Simulation summary

Ba2Bi2O2Te3 (C2/m) | r2SCAN | highest Γ-point phonon frequency of the simulation cell 509.5 cm^-1